Simulation summary

DFT-PBE gives Rb3Y2H8 (I4/mmm) a net spin moment of 0.00 Bohr magnetons per atom. r2SCAN+rVV10 predicts that TiNb<sub>3</sub>C<sub>2</sub> (Pm) has a net spin moment of 0.00 Bohr magnetons per atom. DFT-r2SCAN gives BaTiSe<sub>3</sub> (Pnma) a net spin moment of 0.00 Bohr magnetons per atom. DFT-r2SCAN predicts that Pd3H4 (P-43m) has a net spin moment of 0.00 Bohr magnetons per atom. DFT-PBE predicts that CeTa4B4 (Pmmn) has a net spin moment of 0.00 Bohr magnetons per atom. r2SCAN+rVV10 gives B2 CsCl a net spin moment of 0.00 Bohr magnetons per atom. DFT-r2SCAN gives Sc<sub>2</sub>CO (I4<sub>1</sub>/amd) a net spin moment of 0.00 Bohr magnetons per atom. DFT-r2SCAN predicts that LiGdS<sub>2</sub> (R-3m) has a net spin moment of 0.00 Bohr magnetons per atom. r2SCAN+rVV10 gives Cs<sub>2</sub>NaCl<sub>3</sub> (P6<sub>3</sub>/mmc) a net spin moment of 0.00 Bohr magnetons per atom. r2SCAN+rVV10 gives Cs<sub>2</sub>LiWCl<sub>6</sub> (Fm-3m) a net spin moment of 0.00 Bohr magnetons per atom. DFT-r2SCAN gives NaYb(CO<sub>3</sub>)<sub>2</sub> (R-3) (remark: the magnetic order is undecided) a net spin moment of 0.00 Bohr magnetons per atom. DFT-r2SCAN gives Mg<sub>2</sub>Ni<sub>5</sub>B<sub>4</sub> (Fmmm) a net spin moment of 0.00 Bohr magnetons per atom.